Computed values

alpha-elemental iron, (110)-oriented surface, 16.0-Å-thick slab by PBE -> work function Φ 4.8 eV [experiment: work function 5 eV (single crystal, (110) face, clean surface)]
LaCu2Si2 (I4/mmm), (100) surface, 8.2 Å film by PBE -> work function Φ 3.9 eV
tricobalt boride (Pnma, no. 62), (001)-oriented surface, 6.5-Å-thick slab by r2SCAN+rVV10 (remark: doubtful) -> work function Φ 4.9 eV
Al2Cu (Cmcm), (010) surface, 17.5 Å film by PBE+D3 -> work function Φ 4.4 eV
HfWCo (Fmmm, no. 69), (110)-oriented surface, 4.3-Å-thick slab by BLYP -> work function Φ 3.2 eV
TaWMo (Fmm2), (110) surface, 5.3 Å film by PBE -> work function Φ 4.1 eV
molybdenum monophosphide (P-6m2, no. 187), (11-20)-oriented surface, 8.1-Å-thick slab by PBEsol -> work function Φ 4.6 eV
TiMoN (I41md, no. 109), (110)-oriented surface, 5.9-Å-thick slab by PBEsol -> work function Φ 3.6 eV
W2MoSi6 (I4/mmm, no. 139), (110)-oriented surface, 6.8-Å-thick slab by r2SCAN -> work function Φ 4.3 eV
WC-type MoN (P-6m2), (11-20) surface, 8.6 Å film by r2SCAN -> work function Φ 4.4 eV [experiment: MoN (phase not stated): work function 5.33 eV (capacitor top electrode material)]
CrPAs (C2/m, no. 12), (100)-oriented surface, 3.6-Å-thick slab by PBEsol (remark: doubtful) -> work function Φ 4.6 eV
rock-salt hafnium(III) nitride, (001)-oriented surface, 13.5-Å-thick slab by PBE -> work function Φ 2.1 eV [experiment: HfN (Fm-3m): work function 3.7 eV]
CoCu2 (C2/m, no. 12), (100)-oriented surface, 12.2-Å-thick slab by PBEsol -> work function Φ 5.1 eV
Na3WMo2O6 (C2/m, no. 12), (100)-oriented surface, 10.1-Å-thick slab by r2SCAN+D3(BJ)-ATM -> work function Φ 3.2 eV
ordered Sn0.25Si0.75 (Pmma, no. 51), (001)-oriented surface, slab thickness 11.4 Å, H-passivated by PBE -> work function Φ 3.9 eV
Ni2Cu5 (C2/m, no. 12), (100)-oriented surface, 12.3-Å-thick slab by PBE -> work function Φ 4.6 eV
cadmium monoxide, (110) film, with a thickness of about 8 Å by PBE -> work function Φ 4.9 eV
FeGa3 (P42/mnm), (001) surface, 16.5 Å film by PBE (remark: doubtful) -> work function Φ 4.5 eV
ordered W0.5Mo0.5Te2 (Pmn21, no. 31), sheet, 1L by PBE+D3(BJ) -> work function Φ 4.4 eV
TiVO4 (Cmmm, no. 65), (010)-oriented surface, 13.2-Å-thick slab by PBEsol -> work function Φ 5.4 eV
InP (P63/mmc), (10-10) surface, 13.4 Å film by LDA -> work function Φ 5.5 eV [experiment: InP (zincblende, F-43m): work function 4.65 eV]
VMn3O8 (R-3m, no. 166), sheet, number of layers: 2 by PBE+D3(BJ) -> work function Φ 6.6 eV
B19 MoPt, (100)-oriented surface, 9.0-Å-thick slab by PBEsol -> work function Φ 5.0 eV
Si3C (R3m), (11-20) surface, 8.2 Å film by LDA -> work function Φ 4.8 eV
Ag3In, (111) film, about 10 Å thick by LDA -> work function Φ 4.7 eV
FeNiB2, (010) film, ≈7-Å-thick layer with the outermost Fe substituted by Pd, indices in the ordered crystal's lattice basis by PBE (remark: doubtful) -> work function Φ 4.7 eV
O3-NaTiO2, (11-20)-oriented surface, 6.0-Å-thick slab by PBE -> work function Φ 2.1 eV
GeBiInTe4, Pb_Bi center in a sheet, at an equibiaxial in-plane strain of +1%, 1 of every 4 replaced by PBE0 (remark: doubtful: the run may have ended in a false, metastable or unconverged electronic or spin state) -> work function Φ 5.6 eV
InZrCN (P4/mmm, no. 123), (110)-oriented surface, 7.0-Å-thick slab by PBE -> work function Φ 3.7 eV
zirconium(IV) telluride (P-3m1, no. 164), sheet, number of layers: 2 by PBE+D3(BJ) -> work function Φ 4.9 eV
Fe2CoNi (Pmma, no. 51), (100)-oriented surface, 5.3-Å-thick slab by PBEsol -> work function Φ 4.8 eV
AlCu (Pmmn, no. 59), (001)-oriented surface, 15.5-Å-thick slab by PBE+D3(BJ) -> work function Φ 4.2 eV